hydroxylated (101) face of α-cristobalite SiO2 with 4.9 OH nm⁻² present as single silanols, band of the symmetric Si-C stretch of CH3 bonded to Si (mixed with the symmetric Si-O stretch of O bonded to two Si; one mode per cell) at the reacting site before the step O-SiMe3* + SiH(NMe2)3 → O-SiH(NMe2)2* + SiMe3(NMe2) (earlier: SiMe3(NMe2) binds at O-H and loses NMe2 as HNMe2), 1.6 nm² cell by r²SCAN+rVV10 (remark: not checked against measurements; less sure, as it couples to atoms that were held) => IR intensity per cell from the dynamic dipole normal to the surface 6.4 km/mol